First-principles data

amorphous Si3N4 with 4.3 F and 4.3 NH per nm², etch step (*N)2SiF2 + CH3F(g) → (*N)SiF3 + *N(CH3) (CH3F breaking the Si-N back bond; once the site has reacted with 1 HF), at the Si that starts bonded to F at 1.58, F at 1.58, N at 1.72 and N at 1.74 Å, whose 1.72 Å bond breaks, 1.16 nm² cell | r²SCAN+rVV10 (remark: this method missed its lab check on barriers; its edge-sharing tetrahedra may be unusually reactive; one patch of a glass that a learned potential made; one site of one small amorphous model; the surface is metastable, as it has a lower form) | barrier height ΔE‡ above the adsorbed pre-reaction complex: 2.73 eV | ΔETS vs. isolated reactants: 2.34 eV | activation energy of the reverse reaction: 3.42 eV | overall barrier height (largest energy of any state relative to any preceding state): 2.73 eV
ZrO2(-111) (monoclinic phase, bare surface), etch step CCl4(g) → CCl3 (near the surface, with no covalent bond to it) + Cl (on 1 Zr), where the CCl3 is held as a cation (CCl4 breaking its C-Cl bond), surface area of 1.33 nm² per cell | HSE06-D3(BJ)//r²SCAN+rVV10 (remark: not checked against measurements) | barrier height measured from the adsorbed state: 1.30 eV | ΔETS (relative to the separated reactants): 0.42 eV | Ea,rev: 0.11 eV | highest overall barrier between any state and a later state on the energy profile: 1.30 eV
Cu2O(100) with 5.6 bridging OH per nm² (a model of copper's native oxide), reaction OH* + H2 → H* + H2O, 1.43 nm² cell | HSE06-D3(BJ)//r²SCAN+rVV10 (remark: r2SCAN+rVV10 missed its lab check on barriers) | barrier height measured from the adsorbed state: 1.07 eV | saddle-point energy relative to the isolated reactants: 0.97 eV
methylated amorphous SiO2 with 2.8 × 10¹⁴ Si-CH3/cm² and 1.4 × 10¹⁴ OH/cm² (SiOCH model), reaction OH* + ethanedithiol → C2H5S2* + H2O (ethanedithiol = 1,2-ethanedithiol), A = 1.45 nm² per cell | HSE06-D3(BJ)//r²SCAN+rVV10 (remark: r2SCAN+rVV10 missed its lab check on barriers; a lower path may exist; one patch of a glass that a learned potential made; the slab may have a lower form) | barrier height measured from the adsorbed state: 1.83 eV | saddle-point energy relative to the isolated reactants: 0.88 eV
Si(100)-(2×1):H with one H per dimer atom, reaction Si-H* + TiBr4 → Si-Br* + TiHBr3, A = 1.18 nm² per cell | rev-vdW-DF2//r²SCAN+rVV10 (remark: r2SCAN+rVV10 missed its lab check on barriers) | barrier height measured from the adsorbed state: 1.03 eV | saddle-point energy relative to the isolated reactants: 0.65 eV
otherwise hydrogen-covered silicon (001)-(2×1) surface, reaction Ge2H6(g) → GeH3* + GeH3* (dissociative adsorption; GeH3 goes to the Si atom and GeH3 to the Ge atom) at the two atoms of one dimer (bare Si and bare Ge), A = 2.36 nm² per surface cell | RPBE//r²SCAN+rVV10 (remark: r2SCAN+rVV10 missed its lab check on barriers; a lower path may exist) | ΔE‡ (from the adsorbed state): 0.72 eV | energy of the transition state above the separated reactants: 0.77 eV | energetic span δE, max(Ej − Ei) with state j after state i: 0.77 eV
hydroxylated monoclinic HfO2(-111), OH_t = 2.3 nm⁻² and OH_br = 2.3 nm⁻² (t = terminal, br = bridging), etch step *Hf + *OH + HF(g) → *Hf-F + H2O(g) (HF turning OH into H2O), surface area of 1.31 nm² per cell | ωB97M-V//r²SCAN+rVV10 (remark: not checked against measurements; a barrierless path may exist; a higher saddle may lie on the way; a lower path may exist; the saddle covers only a later part of the step) | barrier height measured from the initial state of the reaction path: 0.05 eV | ΔETS (relative to the separated reactants): -1.49 eV
otherwise hydrogen-covered germanium (001)-(2×1) surface, reaction B(CH3)3(g) → B(CH3)2* + CH3* (dissociative adsorption) at the two atoms of one dimer (bare Ge and bare Ge), A = 2.56 nm² per surface cell | HSE06-D3(BJ)//r²SCAN+rVV10 (remark: r2SCAN+rVV10 missed its lab check on barriers) | ΔE‡ (from the adsorbed state): 0.43 eV | energy of the transition state above the separated reactants: -0.08 eV | reverse reaction barrier: 1.39 eV | energetic span δE, max(Ej − Ei) with state j after state i: 0.43 eV
Nb(110) with 0.8 F/nm² on the terrace, etch step *Nb + *F → NbF(g) (the Nb is an adatom, and takes F from the terrace), surface area of 1.23 nm² per cell | rev-vdW-DF2//r²SCAN+rVV10 (remark: not checked against measurements; a higher saddle may lie on the way; its electronic state is in doubt) | ΔE‡: 0.48 eV | reverse reaction barrier with the products still adsorbed: 0.04 eV
clean copper (111) surface, reaction SiMe3(NMe2) → C5H14NSi* + H* (by C-H scission; SiMe3(NMe2) = (dimethylamino)trimethylsilane), A = 0.88 nm² per cell | RPBE//r²SCAN+rVV10 (remark: r2SCAN+rVV10 missed its lab check on barriers) | barrier height measured from the adsorbed state: 0.61 eV | saddle-point energy relative to the isolated reactants: 1.36 eV
clean (111) surface of palladium, etch step CH3Cl(g) → CH3 (on 1 Pd) + Cl (on 3 Pd) (CH3Cl breaking its C-Cl bond), surface area of 1.05 nm² per cell | rev-vdW-DF2//r²SCAN+rVV10 (remark: not checked against measurements; its electronic state is in doubt) | barrier height measured from the adsorbed state: 0.90 eV | ΔETS (relative to the separated reactants): 0.39 eV | Ea,rev: 1.66 eV | highest overall barrier between any state and a later state on the energy profile: 0.90 eV
clean platinum (111) surface, reaction HfCpCl3 → HfCl3* + C5H5* (HfCpCl3 = trichloro(cyclopentadienyl)hafnium), A = 1.07 nm² per cell | optB88-vdW//r²SCAN+rVV10 (remark: r2SCAN+rVV10 missed its lab check on barriers; a lower path may exist; its electronic state is in doubt; the saddle covers only part of the step) | barrier height measured from the adsorbed state: 0.69 eV | saddle-point energy relative to the isolated reactants: -0.83 eV
amorphous HfAl2O5, reaction Al-O + NH3 → Al-NH2 + H-O of one molecule with one Al-O bond, at one 1.82 Å bond picked as typical, with the attacked Al bonded to 5 O, and the leaving O to 3 Al at angles of 98° and 132° to the bond | r²SCAN on r²SCAN+rVV10 geometries (remark: barely checked against measurements; a learned potential made the glass; other bonds change too; probably about 0.2 eV too low, to judge by coupled cluster on molecules; the search is unsure in glasses with a metal; includes the molecule's move from another atom, where it may react more easily; the attacked bond doesn't fully break) | reaction barrier measured from the molecule's most stable state beside the bond: 1.55 eV
ZnF2 (110) surface, ligand transfer F* + Hhfac → hfac* + HF, which hands hfac to a top Zn atom (originally bonded to 5 F), surface area of 1.65 nm² per cell | ωB97M-V//r²SCAN+rVV10 (remark: r2SCAN+rVV10 missed its lab check on barriers; a lower path may exist; no saddle was found; the product has a lower form) | barrier height measured from the adsorbed state: 1.22 eV | effective barrier including desorption, defined as the largest rise from any state to a later state: 1.22 eV
amorphous WO3 with 4.1 OH per nm² (a model of tungsten's native oxide), reaction MoO2Br2 → MoO2Br* + Br*, 1.46 nm² cell | rev-vdW-DF2//r²SCAN+rVV10 (remark: r2SCAN+rVV10 missed its lab check on barriers; a lower path may exist; a structure isn't fully relaxed; one patch of a glass that a learned potential made; the saddle may be that of another motion) | barrier height measured from the adsorbed state: 0.37 eV | saddle-point energy relative to the isolated reactants: -0.22 eV
bare TiN(100) surface, reaction W(CO)6 → W(CO)5* + CO* at a full inhibitor layer of butanethiol (bound by BuSH → C4H9S* + ½ H2; 5.6 per nm²), less one molecule per cell,, A = 1.78 nm² per cell | r²SCAN+rVV10 (remark: not checked against measurements; a structure isn't fully relaxed; an unconfirmed saddle; the reference layer relaxed to a lower form) | barrier height measured from the adsorbed state: 2.86 eV
clean tungsten (110) surface, reaction [CH3S]* + MoCl5 → Cl* + [CH3S]MoCl4* at a full inhibitor layer of methanethiol (bound by MeSH → CH3S* + ½ H2; 8.1 per nm²), A = 1.48 nm² per cell | optB88-vdW//r²SCAN+rVV10 (remark: not checked against measurements; a lower path may exist; from a constrained structure, not a true saddle; the adsorbed precursor is ionized, so this holds only at about one per cell) | barrier height measured from the adsorbed state: 3.04 eV
H-covered Ru(0001) (1 ML, fcc sites), reaction H2 → H* + H*, A = 1.01 nm² per cell | rev-vdW-DF2//r²SCAN+rVV10 (remark: r2SCAN+rVV10 missed its lab check on barriers) | barrier height measured from the adsorbed state: 0.85 eV | saddle-point energy relative to the isolated reactants: 0.80 eV
otherwise H-covered 4H-SiC(0001) with bilayer steps, reaction SiHCl(g) → SiHCl* (addition to dangling bonds; the Si atom bridges the two sites) at two neighbouring atoms of a step's edge (bare C and bare C), 2.62 nm² cell | ωB97M-V//r²SCAN+rVV10 (remark: r2SCAN+rVV10 missed its lab check on barriers; a spin crossing wasn't calculated) | ΔE‡ (from the adsorbed state): 0.09 eV | energy of the transition state above the separated reactants: -3.33 eV | reverse reaction barrier: 0.37 eV
otherwise clean In0.5Ga0.5P(110) surface, reaction H* + H* → H2(g) (recombinative desorption) at two bonded surface atoms (Ga-H and P-H), A = 1.36 nm² per surface cell | HSE06-D3(BJ)//r²SCAN+rVV10 (remark: r2SCAN+rVV10 missed its lab check on barriers; a higher saddle may lie on the way; one random arrangement of the alloy) | forward reaction barrier, Ea,fwd: 1.69 eV | reverse activation barrier measured from the adsorbed final state: 1.36 eV
otherwise clean GaN(10-10) surface, reaction OH* → O* + H* (decomposition of an adsorbed fragment; the group's H moves to a surface N atom that is three or more bonds from its site, and its O atom bonds to a surface Ga atom that is two bonds from its site) at two bonded surface atoms (Ga-OH and N-H), A = 1.32 nm² per surface cell | r²SCAN+rVV10 (remark: this method missed its lab check on barriers) | forward reaction barrier, Ea,fwd: 1.47 eV | reverse reaction barrier: 0.66 eV
amorphous Al2O3 with 7.2 OH per nm², reaction O-H* + Ru(EtCp)2 → O-Ru(EtCp)* + EtCpH (Ru(EtCp)2 = bis(ethylcyclopentadienyl)ruthenium) at a full inhibitor layer of acetylacetone (enol) (bound by Hacac + OH* → C5H7O2* + H2O; 3.6 per nm²), 1.11 nm² cell | HSE06-D3(BJ)//r²SCAN+rVV10 (remark: not checked against measurements; crowded by its periodic images; from a constrained structure, not a true saddle; one patch of a glass that a learned potential made; the slab has a lower form) | barrier height measured from the adsorbed state: 5.11 eV
2×1-reconstructed clean Si(001), reaction Si2H6(g) → Si2H5* + H* (dissociative adsorption; Si2H5 goes to the Ga atom and H to the Si atom) at the two atoms of one dimer (bare Si and bare Ga), A = 2.36 nm² per surface cell | r²SCAN+rVV10 (remark: this method missed its lab check on barriers; one fragment hasn't reached its own site) | ΔE‡ (from the adsorbed state): 0.43 eV | energy of the transition state above the separated reactants: -0.14 eV | energetic span δE, max(Ej − Ei) with state j after state i: 0.43 eV
amorphous InGaZnO4 with a surface OH concentration of 6.9 per nm², reaction O-SiHCl2* + H2O → O-SiHCl(OH)* + HCl (co-reactant's ligand exchange; following O-H* + SiHCl3 → O-SiHCl2* + HCl; the grafted Si is bonded to one O of the surface), A = 1.16 nm² per surface cell | HSE06-D3(BJ)//r²SCAN+rVV10 (remark: r2SCAN+rVV10 missed its lab check on barriers; a higher saddle may lie on the way; a lower path may exist; one patch of a glass that a learned potential made; the saddle covers only part of the step) | ΔE‡ (from the adsorbed state): 1.23 eV | energy of the transition state above the separated reactants: 0.45 eV | reverse activation barrier measured from the adsorbed final state: 0.60 eV
clean molybdenum (110) surface, reaction InCp → C5H4In* + H* (by C-H scission; InCp = (cyclopentadienyl)indium), A = 1.12 nm² per cell | RPBE//r²SCAN+rVV10 (remark: r2SCAN+rVV10 missed its lab check on barriers; a higher saddle may lie on the way; the adsorbed molecule has a nearly broken bond) | barrier height measured from the adsorbed state: 0.41 eV
LaF3 (0001) surface, ligand transfer F* + SiCl(CH3)3 → Cl* + SiF(CH3)3, which hands Cl to a top La atom (originally bonded to 9 F), surface area of 1.33 nm² per cell | r²SCAN+rVV10 (remark: this method missed its lab check on barriers) | barrier height measured from the adsorbed state: 0.72 eV | ΔETS (relative to the separated reactants): 0.09 eV | reverse reaction barrier with the products still adsorbed: 0.39 eV
bare TiSi2 (C54) (001), reaction Mo(NtBu)2(NMe2)2 → Mo(NtBu)(NMe2)2* + NtBu* (Mo(NtBu)2(NMe2)2 = bis(tert-butylimido)bis(dimethylamido)molybdenum), A = 1.57 nm² per cell | optB88-vdW//r²SCAN+rVV10 (remark: r2SCAN+rVV10 missed its lab check on barriers; a lower path may exist; includes a rearrangement of the surface; other bonds change too; the adsorbed molecule has a nearly broken bond; the slab has a lower form) | barrier height measured from the adsorbed state: 0.28 eV